Computed values

- AgCN4H4 in P-1, neutral N-on-Ag antisite, 40-atom cell: r2SCAN+D4 (remark: doubtful: differences from other cells or methods may come from unequal k-meshes, smearings or other settings) maximum local spin moment 0.812 Bohr magnetons
- MnNi2S6 in C2/m, nanosheet, 2 layers: r²SCAN magnetization M 0.33 μB per atom
- Ca4Mg3 in R-3, neutral V_Ca center (next to 2 Ca and 6 Mg), 28-atom cell, Ca-rich: LDA (remark: doubtful: it includes the strain energy of another functional's geometry) formation energy 1.02 eV
- CaZnGa3 in I4mm: HSEsol DOS within ~0.2 eV of E_F 0.170 states/eV per atom